First-principles data

Within PET-MAD-S 1.6 (machine-learned potential), K4Cl3Br [Pmmm] (+2.4% biaxial strain in the (010) plane) is found to have an average volume per atom of 28.8 A^3/atom.
Within r²SCAN, Cs₂AuBiI₆ [No. 123] is found to have an average volume per atom of 45.1 A^3/atom.
SnZnO₂ [No. 99] was studied in rev-vdW-DF2, where its average volume per atom equals 17.3 A^3/atom.
GaSbP₂ [No. 115] was studied in GGA-PBEsol, where its average volume per atom equals 24.2 A^3/atom.